β-Si3N4(10-10) with 4.5 NH2/nm² and 4.5 NH/nm², band of the bend of NH bonded to two Si (mixed with the antisymmetric Si-N stretch of NH bonded to two Si; 6 modes per cell), 1.3 nm² per periodic cell by rev-vdW-DF2 (remark: such values missed their lab check in r2SCAN+rVV10) => harmonic wavenumber (intensity-weighted mean) 1141 cm-1
SiO2(101) (α-cristobalite, 4.9 single silanols/nm²), band of the Si-O stretch of OH bonded to Si (mixed with the motion of the slab's own bonds; one mode per cell) at the reacting site after the step O-HfCl3* + N2H4 → O-HfCl2(NHNH2)* + HCl (earlier: HfCl4 binds at O-H and loses Cl as HCl), 1.6 nm² per periodic cell by DFT (PBEsol) (remark: such values missed their lab check in r2SCAN+rVV10; the product may have lower forms) => harmonic wavenumber 944 cm-1
H/Si(100)-(2×1) at 1 ML coverage (one H on each dimerized Si), band of the bend of SiH bonded to three Si (2 modes per cell) at the reacting site before the step Si-H* + HfCl4 → Si-Cl* + HfHCl3, 1.2 nm² per periodic cell by rev-vdW-DF2 => harmonic wavenumber (intensity-weighted mean) 592 cm-1